Simulation summary

We ran r2SCAN+rVV10 on a (101) slab of anti-K2NiF4-type Sr<sub>4</sub>P<sub>2</sub>O (a half layer of SrO termination above Sr, from the bulk band edges) and found that its electron affinity is 1.02 eV.
When a (011) slab of Sr<sub>3</sub>MgGe<sub>2</sub> (space group Ibam) (Ge termination above Sr, from the bulk band edges) is calculated with HSE06 hybrid DFT, the electron affinity is 2.75 eV.
When a (311) slab of Pb<sub>7</sub>SnTe<sub>8</sub> (space group Fm-3m) (a half layer of Pb termination above a half layer of Te, PbSn (out of Pb<sub>3</sub>Sn) and 4 Te, from the bulk band edges) is calculated with HSE06 hybrid DFT, the electron affinity is 3.43 eV.
When the (100) surface of Ba4B2ON4 (space group Cmce) (ending in Ba over BN2, from the bulk band edges) is calculated with r2SCAN meta-GGA, the electron affinity is -0.18 eV.
When a (11-1) slab of Bi<sub>2</sub>Te<sub>2</sub>O<sub>7</sub> (space group C2/m) (BiO<sub>2</sub> termination above Te, from the bulk band edges) is calculated with r2SCAN meta-GGA, the electron affinity is 2.49 eV.
When a (100) slab of CdSb<sub>2</sub> (space group I4<sub>1</sub>22) (2 Sb termination above Sb, from the bulk band edges) is calculated with HSE06 hybrid DFT, the electron affinity is 4.73 eV.
We ran r2SCAN meta-GGA on a (21-30) slab of 6H-ZnSe (ZnSe termination above ZnSe, from the bulk band edges) and found that its electron affinity is 4.15 eV. As measured, ZnSe (F-43m) has an electron affinity of 4.09 eV (approximate value).
We ran HSE06 hybrid DFT on the (100) surface of Ba4Zr3TiO12 (space group I4mm) (ending in Ba4O4 over Zr3TiO8, from the bulk band edges) and found that its electron affinity is 0.24 eV.
We ran HSE06 hybrid DFT on a (10-11) slab of Ba<sub>2</sub>SrO<sub>3</sub> (space group P-3m1) (a half layer of O termination above Ba, O and Sr, from the bulk band edges) and found that its electron affinity is 0.48 eV.
When a (110) slab of stannite Cu<sub>2</sub>CdSiTe<sub>4</sub> (Te termination above 2 Cu, from the bulk band edges) is calculated with HSE06 hybrid DFT, the electron affinity is 4.52 eV.
When a (210) slab of ordered Mg<sub>0.75</sub>Hg<sub>0.25</sub>Se (space group P-43m) (Hg (out of MgHg) termination above Se, a half layer of Mg and Se, from the bulk band edges) is calculated with HSE06 hybrid DFT, the electron affinity is 4.07 eV.
We ran r2SCAN meta-GGA on a (103) slab of Cu<sub>2</sub>InGaSe<sub>4</sub> (space group I-42m) (a half layer of Cu termination above Se, from the bulk band edges) and found that its electron affinity is 4.82 eV.